First-principles data

At the r2SCAN+rVV10 level, (2,4-dimethylpentadienyl)(ethylcyclopentadienyl)ruthenium adsorbed on bare W(110) (coverage 0.88 per nm², intact) (remark: partly dissociated, with a bond stretched by over 18%) shows a maximum change in Ru–C bond length upon adsorption of 2.359 Å, a largest change in C–C bond distance upon adsorption of 0.087 Å and a maximum change in C–H bond length upon adsorption of 0.062 Å.